formula	symmetry	case	theory	remark	result
alpha-quartz SiO2	P3221	Hf on Si's site next to interstitial O, charge 0, atom: Hf with 5 O at 1.92 to 2.14 Å, part of the defect	r2SCAN ΔSCF	such values missed their lab check, which had only other elements; the frozen core may make Hf's shifts 10 to 20% too large	core-level Hf 4f binding-energy shift (relative to Hf on Si's site at charge 0) 0.15 eV; initial-state part of the Hf 4f shift (relative to Hf on Si's site at charge 0) 0.21 eV; final-state (screening) part of the Hf 4f shift (relative to Hf on Si's site at charge 0) -0.06 eV
loss of the CH₃NC(CH₂)NCH₃ ligand from Co(CH₃NC(CH₂)NCH₃)* to give Co* + CH₃NC(CH₂)NCH₃* on the Si termination of CoSi₂(111)	-	-	optB88-vdW//rev-vdW-DF2	the same calculation in rev-vdW-DF2 missed its lab check; no saddle was found on the path	energy of the proposed path's top above the adsorbed reactant 0.13 eV
the reaction CHCCHCHC* → CCHCHC* + CH* on Rh(111)	-	-	r2SCAN+rVV10//rev-vdW-DF2	the same calculation in rev-vdW-DF2 missed its lab check; the slab's lower magnetic state isn't used	activation barrier from the adsorbed reactant 0.80 eV
amorphous HfO₂ with 6.7 OH/nm²	-	reaction HfCl4 → HfCl3* + Cl* at a full inhibitor layer of butylamine (bound by BuNH2 + OH* → C4H10N* + H2O; 4.2 per nm²), 10 Pa gas pressure, 1.19 nm² cell	transition-state theory on HSE06-D3(BJ)//r2SCAN+rVV10	not checked against measurements; from a constrained structure, not a true saddle; one patch of a glass that a learned potential made; other bonds change too; the product can fall back, so it assumes a further step that takes 1 s; with estimated vibrations	log10 of the net rate per site in s⁻¹, ignoring competing reactions (150 °C) 4.2; log10 of the net rate per site in s⁻¹, ignoring competing reactions (250 °C) 4.1; log10 of the net rate per site in s⁻¹, ignoring competing reactions (350 °C) 3.9
fluorine-passivated α-Al₂O₃(0001) with 15.3 fluorine atoms per nm²	-	ligand transfer F* + Ga(CH3)3 → CH3* + GaF(CH3)2, which hands CH3 to a top Al atom (originally bonded to 3 O and 3 F), 1.37 nm^2 surface supercell	HSE06-D3(BJ)//r2SCAN+rVV10	not checked against measurements; other bonds change too	reaction energy (from the separated reactants to the separated products) 1.51 eV; reaction energy (from the separated reactants to the adsorbed products, before desorption) 0.90 eV; desorption energy of the gaseous product 0.62 eV
amorphous indium gallium zinc oxide with an atomic ratio of In:Ga:Zn = 3:1:2	-	O atom (bonded to 4 In; 3.40 Å from the defect) at an O vacancy (charge 0; the missing O was bonded to 3 In; nearest metals In at 1.8 Å, In at 1.8 Å, In at 2.1 Å, Ga at 3.6 Å and Zn at 3.7 Å)	HSE06 on r2SCAN geometries	such values missed their lab check; a learned potential made the glass	quadrupole coupling C_Q of ¹⁷O 3.56 MHz
isolated neutral Sc–Rh diatomic system	-	lowest-energy electronic solution found, vs. two non-interacting atoms	scalar-relativistic CCSD(T)	not checked against measurements	interaction energy (0.7 Å apart) 530.8 eV; interaction energy (0.8 Å apart) 301.0 eV; interaction energy (0.9 Å apart) 175.1 eV; interaction energy (1 Å apart) 103.9 eV; interaction energy (1.1 Å apart) 61.64 eV; interaction energy (1.2 Å apart) 35.48 eV
one Mn atom on a substrate-free 1H-WS₂ single layer with an isolated S vacancy in the upper atomic plane of S	-	adatom arriving from the upper side, at its relaxed position	r2SCAN+rVV10	-	Bader charge of Mn 0.62 e; Hirshfeld moment of Mn 3.89 μB; net spin moment 3 μB; shortest Mn-W distance 2.64 Å